Computed values

An O atom (bonded to 2 In and 2 Ga at 1.86 to 2.16 Å) in InGaZnO$_4$ (amorphous, quench rate = 3 K/ps) (pristine structure from quench run 5) was studied in HSE06 on r²SCAN geometries (remark: such values missed their lab check; a learned potential made the glass), where its ¹⁷O quadrupolar coupling constant C_Q equals -3.12 MHz.